modified Tersoff (force field) predicts that lonsdaleite silicon (+2.4% [1-100] uniaxial strain, lateral dimensions fixed) has an energy relative to the unstrained cell of 6.955 meV/atom and a uniaxial stress, positive in tension of 4.551 GPa.
DFT (PBE) predicts that indium gallium aluminum antimonide (InGaAlSb3) in P3m1 (ε_biax = +1% in the (0001) plane) has an energy relative to the unstrained cell of 1.805 meV/atom and a mean in-plane stress, positive in tension of 0.913 GPa.
rSCAN gives rock-salt SrTe in Fm-3m (+2.4% uniaxial strain along [001], other dimensions held) an energy relative to the unstrained cell of 4.723 meV/atom and a uniaxial stress, positive in tension of 1.691 GPa.
DFT (PBEsol) predicts that ordered Zn0.5Cd0.5Ge0.5Si0.5O3 in R3 (uniaxially strained by +2% along [0001]) has an energy relative to the unstrained cell of 1.962 meV/atom and a uniaxial stress, positive in tension of 3.200 GPa.
PET-MAD-S 1.6 (machine-learned potential) gives barium bismuth tantalum oxide (Ba2BiTaO6) in R-3 (ε_biax = -2% in the (0001) plane) an energy relative to the unstrained cell of 8.993 meV/atom and a mean in-plane stress, positive in tension of -4.524 GPa.
PET-OMAD-S (machine-learned potential) predicts that AuCu3Sn4 intermetallic in C2/m (+3% shear, axes [010] and [100]) has an energy relative to the unstrained cell of 1.992 meV/atom and a shear stress of 1.099 GPa.
GFN1-xTB (tight binding) gives 413 MAX phase Ti4AlN3 (ε_biax = +2% in the (0001) plane) an energy relative to the unstrained cell of 9.055 meV/atom and a mean in-plane stress, positive in tension of 6.707 GPa.
HSE06 hybrid DFT gives ordered In0.5Ga0.5S0.25Se0.75 in P3m1 (-3% [11-20] uniaxial strain, lateral dimensions fixed) (remark: doubtful: it includes the strain energy of another functional's geometry) an energy relative to the unstrained cell of 12.71 meV/atom.
DFT (PBEsol) predicts that ordered Zr0.25Ti0.75O2 in P-4m2 (uniaxially strained by -1.5% along [110]) has an energy relative to the unstrained cell of 1.310 meV/atom and a uniaxial stress, positive in tension of -2.212 GPa.
DFT (PBE) gives scandium gallium oxide (ScGaO3) in Cm (-2.4% biaxial strain in (010), no Poisson relaxation) an energy relative to the unstrained cell of 15.09 meV/atom and a mean in-plane stress, positive in tension of -9.012 GPa.
EAM (force field) predicts that AlAg in C2/m (+1% biaxial strain in the (100) plane, other dimensions held) has an energy relative to the unstrained cell of 2.359 meV/atom and a mean in-plane stress, positive in tension of 2.147 GPa.
DFT (PBE) gives LaSiGeTaO8 in I-4m2 (+1.5% biaxial strain in (100), no Poisson relaxation) an energy relative to the unstrained cell of 7.702 meV/atom and a mean in-plane stress, positive in tension of 6.250 GPa.